formula	symmetry	case	theory	result
Bi₂Ga₄O₉	#18	temperature: 300	r2SCAN	κ_ph ∥ c (300 K, BTE, r2SCAN) 2.24 W/(m K)
CeSCl	#61	-	HSE06+D3	atomic volume 26.1 A^3/atom